Computed values

* phosphorus [Cmce], brittle cleavage parallel to the (001) crystallographic plane, black-P (A17) type, a < c < b, cut between atomic planes 0.76 Å apart: r2SCAN+rVV10 max. atomic magnetic moment (rigid opening displacement δ = 1.9 Å) 0.10 μ_B, max. atomic magnetic moment (rigid opening displacement δ = 2.6 Å) 0.16 μ_B, max. atomic magnetic moment (rigid opening displacement δ = 3.6 Å) 0.17 μ_B, largest magnetic moment on any atom after complete rigid separation 0.18 μ_B
* pentatitanium trisilicide [P6_3/mcm], Cl interstitial defect (Cl_{i}), lowest-energy site, Cl coordinated by 6 Ti: r2SCAN meta-GGA Bader charge on Cl -1.09 e, Bader atomic volume of chlorine 16.7 Å^3
* gas-phase DEA pathway of WF5(NiPr2) with WF5⁻ as the ionic fragment and NiPr2 as the neutral fragment: ωB97M-V//ωB97X-D3(BJ) (remark: not checked against measurements) E_th (thermochemical, 0 K) 0.56 eV
* amorphous In-Zn oxide (In:Zn = 5:1), O atom (of a hydroxyl; neighbours In at 2.23 Å (which has 5 O), In at 2.23 Å (5 O), In at 2.27 Å (6 O); H at 0.988 Å; 0.99 Å from the defect) at interstitial H (charge +1; as a hydroxyl; nearest metals In at 2.6 Å, In at 2.8 Å, In at 2.9 Å, In at 2.9 Å and In at 3.1 Å): HSE06 on r2SCAN geometries (remark: such values missed their lab check; a learned potential made the glass) ¹⁷O quadrupolar coupling constant C_Q -5.34 MHz, EFG asymmetry parameter η 0.17
* 4H-silicon carbide, Si antisite on the C site adjacent to Si-site vanadium, 4H polytype, charge +2, spin 1/2, on the hexagonal site of C and the hexagonal site of Si, about Cs symmetry, nucleus: C with 4 Si at 1.86 to 1.89 Å, 4.03 Å from the atom with the most spin: r2SCAN on HSE06 geometries atomic spin population (Voronoi partitioning) 0.008 electrons
* the aqueous cleavage of the Si-Ge bond of SiH2(GeH3)-GeH3 (a cluster model of SiGe) by OH⁻, no further explicit waters, etchant at 1 mol/L, associative path: ωB97M-V/C-PCM//B3LYP-D4 (remark: this method missed its lab check; with so few waters the separated reactants lie too high, so the etchant seems too reactive) G(product complex) − G(separated reactants) at 25 °C -99.9 kJ mol⁻¹
* α-cristobalite SiO2(101) with 4.9 single silanols per nm², band of the antisymmetric C-H stretch of CH3 bonded to O (6 modes per cell) at the reacting site after the step Hf-O-H* + Ti(OMe)4 → Hf-O-Ti(OMe)3* + MeOH (earlier: HfCl4 binds at O-H and loses Cl as HCl, then H2O replaces the grafted group's Cl with OH, releasing HCl (three times)), 1.6 nm² cell: GGA-PBEsol (remark: such values missed their lab check in r2SCAN+rVV10; the product may have lower forms) intensity-weighted ⟨ν̃_harm⟩ 3001 cm-1
* single hydrogen atom substituted into the niobium lattice 2.2 Å beneath the (110) face, H at the vacancy edge, cost of creating the vacancy included: RPBE on rescaled rev-vdW-DF2 geometries (remark: the same calculation in rev-vdW-DF2 missed its lab check on pure metals; metastable, as a structure with a displaced host atom lies over 1 eV lower) substitution energy of H for Nb, H from gaseous ½ H2, Nb returned to solid Nb 2.21 eV, energy change on moving the impurity to this site from an equivalent site 4.6 Å below the surface 0.16 eV